Calculated properties

Calculations on charge-compensated Ga-doped tetragonal Hf$_{0.25}$Zr$_{0.75}$O$_{2}$ (P42/nmc) with Ga on 12.5% of cation sites and vacancies on 3.12% of O sites (relaxed lattice parameters and positions (zero stress), one Zr$_{21}$Hf$_{7}$Ga$_{4}$O$_{62}$ SQS, no configurational averaging) with r2SCAN+rVV10 (remark: the tetragonal cell is distorted, and is tetragonal only on average) yield an average transverse effective charge Z*$_{T}$ of Ga of 3.29 e, an average transverse effective charge Z*$_{T}$ of Zr of 5.31 e, an average transverse effective charge Z*$_{T}$ of Hf of 5.20 e and an average transverse effective charge Z*$_{T}$ of O of -2.60 e.

Calculations on Ga_Al near the a-Al$_{2}$O$_{3}$/a-InGaZn$_{4}$O$_{7}$ interface (site in the amorphous Al$_{2}$O$_{3}$ film, 1.8 Å off interface 2, CN = 5 (O)) with HISS (remark: one site in one model; shallow levels aren't counted) yield a stable charge state at the VBM of amorphous InGaZn$_{4}$O$_{7}$ of 2 e and a stable charge state at the CBM of amorphous InGaZn$_{4}$O$_{7}$ of 0.00 e.